Simulation summary

Co-terminated fluorite CoSi2(100) with a flat, clean surface, (1×1) slab
functional: DFT (r2SCAN)
top interlayer relaxation Δd12 (negative = contraction): -7.2 %

NbC (space group Fm-3m), neutral Nb vacancy, removed Nb referred to the pure element
functional: DFT (r2SCAN)
remark: not checked against measurements; the defect's cell may have distorted, which slightly raises its energy
ΔEf: 4.5 eV

Si replacing Al at the coincidence interface between NiAl(110) and Ru(0001), areal solute density 1/0.93 nm⁻², commensurate 8:15 surface cells, θ = 30°, ε(Ru) = -0.2%, -2.2%
functional: RPBE
remark: the same calculation in r2SCAN missed its lab check; an idealized interface, with no sites tried inside the Ru; the conductor would break within itself first
Rice-Wang change in work of separation per solute atom, solute on the NiAl fracture surface (negative if embrittling): -0.06 eV

one copper atom on an unsupported 1H-NbS₂ monolayer with a pair of sulfur vacancies stacked directly above one another in the two faces
functional: rev-vdW-DF2
remark: not checked against measurements
Eb for penetration through the sheet, from the landing site: 1.22 eV

EtNH2 adsorbed on bare NiSi(010), in the setting Pnma, whose b is the shortest axis, non-dissociative adsorption, θ = 0.89 nm⁻²
functional: r²SCAN+rVV10
remark: the thin slab distorts; the surface is metastable, as it has a lower form
shortest N-Si bond length between adsorbate and surface: 1.93 angstrom
largest change in C–N bond distance upon adsorption: 0.031 angstrom
largest change in N–H bond distance upon adsorption: 0.013 angstrom

hydroxylated monoclinic HfO₂(1̄11) with 2.3×10¹⁴ cm⁻² terminal and 2.3×10¹⁴ cm⁻² bridging OH groups, reaction O-H* + O-Hf(NMe2)3* → (O)2Hf(NMe2)2* + HNMe2 (later ligand exchange; following O-H* + Hf(NMe2)4 → O-Hf(NMe2)3* + HNMe2; the grafted Hf is bonded to two O of the surface), 1.31 nm² surface cell
functional: r²SCAN+rVV10
remark: this method missed its lab check on barriers
activation energy: 1.36 eV
reverse barrier from the adsorbed products: 0.71 eV
Ea,overall incl. desorption (largest energy increase from any state to a later one): 1.82 eV

the reaction Mo(Cp)* + O* → Mo* + cyclo[CH(O)CHCHCHCH]* on Mo(321)
functional: optB88-vdW//rev-vdW-DF2
remark: this method puts whole depositions too far uphill
reaction energy at infinite separation of the adsorbed species: 1.59 eV

antiparallel bilayer of Bi2Se3 on InSe sliding from AbbA BaCbA to AbbA CbAcB stacking, stacking sequence read from the bottom up, capital letters denote anions, lattice-matched by strain
functional: rev-vdW-DF2
remark: not checked against measurements
unit-cell parameter: 4.094 angstrom
Δ(V_vac,top − V_vac,bottom): -24.5 mV
2D switchable OOP polarization (half the absolute change in dipole moment per area): 0.108 pC/m

a free-standing (112) film of 8 cation layers cut from tetragonal (P42/nmc) Hf0.5Zr0.5O2, indexed on a 3.6 × 3.6 × 5.2 Å cell, Hf and Zr in alternate planes, at +1.5% biaxial strain, bare
functional: r²SCAN+rVV10
remark: not checked against measurements; it may have no barrier to the lower form; only metastable
mean effective coordination number CN_eff for cation plane 1 from the top surface and its counterpart from the bottom surface: 4.7
mean effective coordination number CN_eff for cation plane 2 from the top surface and its counterpart from the bottom surface: 5.9
mean effective coordination number CN_eff for cation plane 3 from the top surface and its counterpart from the bottom surface: 6.9
mean effective coordination number CN_eff for cation plane 4 from the top surface and its counterpart from the bottom surface: 6.2

V_O defect in the interface region of a-HfO₂ on a-In₃GaZn₂O₈, 0.5 Å into the amorphous In3GaZn2O8 from interface 1, total charge 0, reaction: the O vacancy + H2 → 2 H on its cations
functional: RPBE
remark: one path at one site in one model; not checked against measurements
IS energy referenced to the separated reactants, neutral site and gas-phase H₂: 0.78 eV
apparent reaction barrier measured from the isolated neutral site and gaseous H₂: 1.88 eV
final-state energy relative to the isolated neutral site and gas-phase H₂: 1.10 eV

AlClF₂ adsorbate on Al₃Ti(110), Al-terminated
functional: rev-vdW-DF2
minimum adsorbate–surface Al–Ti distance: 2.75 angstrom
shortest bond from adsorbate Al to surface Al: 2.81 angstrom
minimum adsorbate–surface F–Al distance: 1.91 angstrom
adsorbate Al–Cl bond length: 2.15 angstrom
adsorbate Al–F bond length: 1.84 angstrom

the reaction (MeCp)* → cyclo[C(CH2)CHCHCHCH]* + H* on Sc/Si-terminated ScSi(010) (axes c < a < b)
functional: optB88-vdW//rev-vdW-DF2
remark: the same calculation in rev-vdW-DF2 missed its lab check
Ea from the adsorbed reactant: 0.99 eV